First-principles data

crystal  symmetry  system  theory  energy of substitution [eV]
PtPS  #198  Cl at the S position (Cl_{S}), 1 in 16  r2SCAN  0.97